Simulation summary

formula; space group; case; theory; remark; smallest-magnitude principal value of the ¹⁰¹Ru hyperfine tensor [MHz]; principal ¹⁰¹Ru hyperfine coupling constant (intermediate in magnitude) [MHz]; principal component of the ruthenium-101 hyperfine interaction with the greatest magnitude [MHz]; core-polarization contribution to the ¹⁰¹Ru Fermi-contact hyperfine term [MHz]
wurtzite AlN; P63mc; Ru on Al's site, charge +2, spin 1/2, about Cs symmetry, nucleus: Ru with 4 N at 1.86 to 1.96 Å, part of the defect and with the most spin; hybrid DFT (HSE06); "transition-metal guests' couplings missed their lab check; the orbital term is left out, and may be large"; -2.97; 73.3; 100; 19.2